Simulation summary

Calculations on the reaction SiH3Cl(g) → SiH2Cl* + H* (dissociative adsorption; SiH2Cl goes to the Sn atom and H to the Ge atom) at neighbouring atoms of two dimers in one row (bare Ge and bare Sn) on clean Ge(001)-(2×1) surface (surface supercell of 2.56 nm²) with HSE06-D3(BJ)//r2SCAN+rVV10 (remark: not checked against measurements) yield an adsorption energy before reaction (negative if bound) of -0.55 eV and a reaction energy (from the separated reactants to the product) of -1.02 eV.

With RPBE//r2SCAN+rVV10, we obtain for the reaction NH3(g) + CH3* → NH2* + CH4(g) (exchange with a surface group; the molecule's H atom bonds to the surface group's C atom, and the rest of the molecule stays on the surface) at a surface Ga atom on otherwise hydrogen-covered Al0.5Ga0.5N(0001) surface (H on three top atoms in four, a neighbouring Ga bears H, 1.02 nm² cell) (remark: not checked against measurements; one random arrangement of the alloy) an adsorption energy before reaction (negative if bound) of -1.61 eV, a reaction energy (from the separated reactants to the separated products) of -0.98 eV, a reaction energy (from the separated reactants to the adsorbed products, before desorption) of -0.77 eV and a desorption energy of the gaseous product of -0.21 eV.

Calculations on the reaction AlMe3 → AlMe2* + Me* (dissociative adsorption) on unpassivated MgO(100) surface (surface supercell of 1.41 nm²) with RPBE//r2SCAN+rVV10 (remark: not checked against measurements) yield an adsorption energy before reaction (negative if bound) of -0.65 eV and a reaction energy (from the separated reactants to the product) of 1.20 eV.

With HSE06-D3(BJ)//r2SCAN+rVV10 with a ωB97M-V cluster correction, we obtain for the reaction GaCl3(g) → GaCl2* + Cl* (dissociative adsorption) at the two atoms of one dimer (bare Si and bare Si) on H-terminated Si(001)-(2×1) except at the reaction site (surface supercell of 2.36 nm²) (remark: not checked against measurements) an adsorption energy before reaction (negative if bound) of -1.76 eV.

With HSE06-D3(BJ)//r2SCAN+rVV10, we obtain for the reaction O-H* + SiH(NMe2)3 → O-SiH(NMe2)2* + HNMe2 (first ligand exchange) on hydroxylated wurtzite ZnO(0001), OH_br density = 5.6 nm⁻² (br = bridging) (surface supercell of 1.08 nm²) (remark: not checked against measurements; a more strongly bound state lies off this path; the polar slab has an unscreened field) an adsorption energy before reaction (negative if bound) of -1.36 eV.

Calculations on the ligand transfer F* + Hhfac → hfac* + HF, which hands hfac to a top Zr atom (originally bonded to 6 F) on (-111) crystal plane of beta-phase ZrF4, as a surface (cell area 1.80 nm²) with rev-vdW-DF2//r2SCAN+rVV10 (remark: not checked against measurements) yield an adsorption energy before reaction (negative if bound) of -0.76 eV, a reaction energy (from the separated reactants to the separated products) of 0.02 eV, a reaction energy (from the separated reactants to the adsorbed products, before desorption) of 0.03 eV and a desorption energy of the gaseous product of -0.01 eV.

With RPBE//r2SCAN+rVV10, we obtain for the reaction O-H* + SiH2(NEt2)2 → O-SiH2(NEt2)* + HNEt2 (first ligand exchange) on α-Al2O3(0001) after chlorination, bearing 5.1 terminal Cl and 5.1 bridging OH per nm² (surface supercell of 1.37 nm²) (remark: not checked against measurements) an adsorption energy before reaction (negative if bound) of 0.60 eV, a reaction energy (from the separated reactants to the separated products) of 1.44 eV, a reaction energy (from the separated reactants to the separated products, at the best site found) of 1.42 eV, a reaction energy (from the separated reactants to the adsorbed products, before desorption) of 1.83 eV and a desorption energy of the gaseous product of -0.39 eV.

With rev-vdW-DF2//r2SCAN+rVV10, we obtain for the etch step (*O)2SiF2 + HF(g) → (*O)SiF3 + *OH (HF breaking the Si-O back bond; once the site has reacted with 1 HF) on SiO2 (amorphous, free surface OH: 1.4 nm⁻²) (reacting Si: initial d(Si-F) = 1.58, 1.58 Å, d(Si-O) = 1.59, 1.61 Å, 1.59 Å bond broken, 1.45 nm² supercell) (remark: not checked against measurements; one patch of a glass that a learned potential made; one site of one small amorphous model; the surface is metastable, as it has a lower form) an adsorption energy before reaction (negative if bound) of -0.48 eV.

Calculations on the reaction Zn(C2H5)2(g) → ZnC2H5* + C2H5* (dissociative adsorption; ZnC2H5 goes to the As atom and C2H5 to the In atom) at two bonded surface atoms (bare In and bare As) on clean InAs(110) (1.57 nm² cell) with HSE06-D3(BJ)//r2SCAN+rVV10 (remark: not checked against measurements) yield an adsorption energy before reaction (negative if bound) of -1.13 eV and a reaction energy (from the separated reactants to the product) of -1.44 eV.

Calculations on the ligand transfer F* + SOCl2 → Cl* + SOFCl, which hands Cl to a top Zn atom (originally bonded to 5 F) on ZnF2(110) slab (cell area 1.65 nm²) with r2SCAN+rVV10 (remark: not checked against measurements) yield an adsorption energy before reaction (negative if bound) of -1.14 eV, a reaction energy (from the separated reactants to the separated products) of -0.16 eV, a reaction energy (from the separated reactants to the adsorbed products, before desorption) of -0.52 eV, a desorption energy of the gaseous product of 0.36 eV and a reaction energy (from the separated reactants to the separated products, in the surface's lowest form found) of -0.31 eV.

With RPBE//r2SCAN+rVV10, we obtain for the reaction H2S(g) → SH* + H* (dissociative adsorption; SH goes to the Ga atom and H to the P atom) at two bonded surface atoms (bare Ga and bare P) on bare GaP(110) (simulation cell of area 1.25 nm²) (remark: not checked against measurements) an adsorption energy before reaction (negative if bound) of -0.33 eV and a reaction energy (from the separated reactants to the product) of -0.61 eV.

With r2SCAN+rVV10, we obtain for the etch step (*N)2(*NH)Si(NH2) + HF(g) → (*N)2(*NH)SiF + NH3(g) (HF replacing NH2, with a neighbouring group of the surface as the proton's relay) on amorphous Si3N4 with 4.3 NH2 and 4.3 NH per nm² (at the Si that starts bonded to N at 1.71, N at 1.71, N at 1.81 and N at 1.85 Å, whose 1.71 Å bond breaks, 1.16 nm² cell) (remark: not checked against measurements; a proton is already shared or passed in the adsorbed state; one patch of a glass that a learned potential made; one site of one small amorphous model; the surface is metastable, as it has a lower form) an adsorption energy before reaction (negative if bound) of -0.93 eV.

Calculations on the reaction AlCH3(g) + H* → AlH(CH3)* (insertion in a surface bond) at a surface N atom on H-covered InN(000-1) (H on three top atoms in four, 1.30 nm² cell) with rev-vdW-DF2//r2SCAN+rVV10 (remark: not checked against measurements) yield an adsorption energy before reaction (negative if bound) of -2.57 eV and a reaction energy (from the separated reactants to the product) of -2.55 eV.

Calculations on the etch step (*Si)3CF + HF(g) → (*Si)2CHF + *SiF (HF breaking the C-Si back bond) on fluorine-terminated 4H-SiC(000-1) with one C-F bond per top-layer C atom (in-plane cell area of 0.98 nm²) with HSE06-D3(BJ)//r2SCAN+rVV10 with a ωB97M-V cluster correction (remark: not checked against measurements; on the hexagonally stacked one of this polytype's two terraces) yield an adsorption energy before reaction (negative if bound) of -0.07 eV.

With rev-vdW-DF2//r2SCAN+rVV10, we obtain for the reaction NH3 → NH2* + H* (dissociative adsorption) on bare Cu(110) (1.08 nm² cell) (remark: not checked against measurements) an adsorption energy before reaction (negative if bound) of -0.86 eV, a reaction energy (from the separated reactants to the product) of -0.44 eV and a reaction energy (from the separated reactants to the product, at the best site found) of -0.66 eV.

Calculations on the reaction Ge2H6(g) → Ge2H5* + H* (dissociative adsorption) at the two atoms of one dimer (bare Ge and bare Ge) on Cl-terminated Ge(001)-(2×1) except at the reaction site (surface supercell of 2.56 nm²) with HSE06-D3(BJ)//r2SCAN+rVV10 (remark: not checked against measurements) yield an adsorption energy before reaction (negative if bound) of -1.00 eV and a reaction energy (from the separated reactants to the product) of -2.09 eV.

With ωB97M-V//r2SCAN+rVV10, we obtain for the ligand transfer F* + SiF2Cl2 → Cl* + SiF3Cl, which hands Cl to a top La atom (originally bonded to 9 F) on LaF3(0001) slab (cell area 1.33 nm²) (remark: not checked against measurements) an adsorption energy before reaction (negative if bound) of -0.92 eV.

With r2SCAN+rVV10, we obtain for the ligand transfer F* + AlCl(CH3)2 → Cl* + AlF(CH3)2, which hands Cl to a top Al atom (originally bonded to 5 F; already with 2 Cl in place of as many F) on α-AlF3(01-12), five-coordinated site (cell area 1.92 nm²) (remark: not checked against measurements) an adsorption energy before reaction (negative if bound) of -2.25 eV.

Calculations on the ligand transfer F* + AlCl(CH3)2 → CH3* + AlFCl(CH3), which hands CH3 to a top Ga atom (originally bonded to 3 N and 3 F) on GaN(0001) with F:Ga(top) = 3:4 (cell area 1.40 nm²) with HSE06-D3(BJ)//r2SCAN+rVV10 (remark: not checked against measurements; other bonds change too; the polar slab has an unscreened field) yield an adsorption energy before reaction (negative if bound) of -3.48 eV, a reaction energy (from the separated reactants to the separated products) of -0.93 eV and a desorption energy of the gaseous product of 3.72 eV.

With r2SCAN+rVV10, we obtain for the reaction O-H* + SnBr4 → O-SnBr3* + HBr (first ligand exchange) on hydroxylated monoclinic HfO2(-111), with 2.3 terminal OH and 2.3 bridging OH per nm² (1.31 nm² cell) (remark: not checked against measurements) an adsorption energy before reaction (negative if bound) of -1.73 eV, a reaction energy (from the separated reactants to the separated products) of -0.51 eV, a reaction energy (from the separated reactants to the separated products, at the best site found) of -0.61 eV, a reaction energy (from the separated reactants to the adsorbed products, before desorption) of -1.14 eV and a desorption energy of the gaseous product of 0.63 eV.

Calculations on the ligand transfer F* + SiCl3(CH3) → Cl* + SiFCl2(CH3), which hands Cl to a top In atom (originally bonded to 3 O and 3 F) on fluorinated (111) surface of cubic bixbyite In2O3, 3.4 F atoms/nm² (cell area 1.78 nm²) with RPBE//r2SCAN+rVV10 (remark: not checked against measurements; the reagent may bind far more strongly at the surface's O) yield an adsorption energy before reaction (negative if bound) of 0.36 eV.

Calculations on the etch step COF2(g) → COF (near the surface, with no covalent bond to it) + F (on 3 Mo) (COF2 breaking its C-F bond) on S-deficient monolayer MoS2 lacking one in 16 of the top-layer S atoms (in-plane cell area of 1.40 nm²) with r2SCAN+rVV10 (remark: not checked against measurements) yield an adsorption energy before reaction (negative if bound) of -0.27 eV and a reaction energy (from the separated reactants to the product) of 0.76 eV.

Calculations on the reaction Si-H* + MgCp2 → Si-Mg(C5H5)* + CpH (ligand exchange on a hydrogen-ended surface) on Si0.5Ge0.5(100)-(2×1), with one H on each dimer atom (1.22 nm² cell) with HSE06-D3(BJ)//r2SCAN+rVV10 (remark: not checked against measurements; one random arrangement of the alloy) yield an adsorption energy before reaction (negative if bound) of -0.61 eV, a reaction energy (from the separated reactants to the separated products) of 0.44 eV, a reaction energy (from the separated reactants to the adsorbed products, before desorption) of 0.00 eV and a desorption energy of the gaseous product of 0.43 eV.

With HSE06-D3(BJ)//r2SCAN+rVV10, we obtain for the reaction B(C2H5)3(g) → B(C2H5)2* + C2H5* (dissociative adsorption; B(C2H5)2 goes to the N atom and C2H5 to the Al atom) at two bonded surface atoms (bare Al and bare N) on bare AlN(10-10) (simulation cell of area 1.23 nm²) (remark: not checked against measurements) an adsorption energy before reaction (negative if bound) of -2.38 eV and a reaction energy (from the separated reactants to the product) of -2.74 eV.